Computed values

With r2SCAN on HSE06 geometries, we obtain for a defect pair of Hf substituting for La and N substituting for O (Hf_{La}–N_{O}) in hexagonal lanthanum(III) oxide (charge +1, spin 1/2, on the O site with 6 La at a mean 2.73 Å, about C1 symmetry, nucleus: La with 6 O at 2.36 to 2.77 Å and 1 N at 2.65 Å, 2.65 Å from the atom with the most spin) (remark: this charge is never the stable one; the isotropic part lacks core polarization) an isotropic HFCC for lanthanum-139 of 160 MHz and an axial component T of the ¹³⁹La A-tensor (A∥ = a_iso + 2T) of 41.7 MHz.